DFT results

* bimolecular gas-phase exchange TaI5 + SiH2Cl2 → TaHI4 + SiHCl2I: transition-state theory with Eckart tunneling on ωB97M-V//ωB97X-D3(BJ) (remark: not checked against measurements) log10(k∞/cm³ molecule⁻¹ s⁻¹) at 100 °C -25.0, log10(k∞/cm³ molecule⁻¹ s⁻¹) at 200 °C -23.0, log10(k∞/cm³ molecule⁻¹ s⁻¹) at 300 °C -21.7, log10(k∞/cm³ molecule⁻¹ s⁻¹) at 400 °C -20.7